Simulation summary

Formula	Symmetry	Case	Functional	Remark	Calculated energy band gap [eV]	experiment
K3In2Br5	I4/mmm	-3.6% biaxial strain in the (100) plane, other dimensions held	HSE06	-	1.95	-
RuCrSb2	Pmc21	spins up-down-up-down	PBEsol	-	0.00	-
Rb2SnSe2O8	No. 166	-	PBEsol	-	2.71	-
Ca2GeS4	P21/m	-	revPBE0	-	4.12	-
Cs4CdZnGe2	C2/m	+3% biaxial strain in the (001) plane	LDA	-	0.25	-
NBT	No. 12	-	HSE06	-	4.11	Na0.5Bi0.5TiO3 (alloy, R3c): optical gap 3.03 eV (ceramic, direct-gap Tauc extrapolation, UV-visible Tauc plot)
4Hb-tantalum(IV) sulfide	-	uniaxial [1-100] strain of +3%, laterally clamped	LDA	-	0.00	-
CsMg2Cd2As3	No. 47	-	HSE12	-	1.56	-
Al5GaAs5Se	No. 1	-	HSE06	-	0.00	-
In5SbS4Te5	No. 156	same cell size and shape as Bi5SbS4Te5	r²SCAN+D3(BJ)	-	0.00	-
In3Al2PSb4	No. 5	-	evGW@r²SCAN	-	1.30	-
NiTa2Cl12	P-1	-3.6% uniaxial strain along [100]	r²SCAN+rVV10	-	2.20	-
CuGaP2Se6	P-31c	-	HSE06+D3	-	1.29	-
C2Br3N	No. 36	at 3 GPa	HSE06+D3	-	3.80	-
Y6WS12	No. 148	(0001) biaxial strain, ε∥ = -2.4%, ε⊥ = 0	TASK	-	1.02	-
PbZrO3	R-3	+1.5% uniaxial strain along [0001], other dimensions held	MS1	-	3.08	-
vanadium oxyphosphate	No. 129	P4/n symmetry prior to optimization	HSE06	doubtful: it relaxed to a cell whose proportions differ from the given one's by over 8%	3.14	-
Cr3Re4	No. 139	strained +1.5% in shear between [100] and [001]	r²SCAN	-	0.00	-
Ir4Al5	No. 2	-	BEEF-vdW	-	0.00	-
K2Sb2SSe3	No. 1	at 8 GPa	HSE12s	-	1.03	-
Ca2PtRhSi2	No. 11	(001)-plane biaxial strain: +1.5%	LDA	-	0.00	-
CdPt5Pd2	No. 139	strained +1.8% in shear between [001] and [100]	HSE06	-	0.00	-
PtAgIr6	No. 123	-	PBEsol	-	0.00	-
V5MnOs4	No. 123	-	WC	-	0.00	-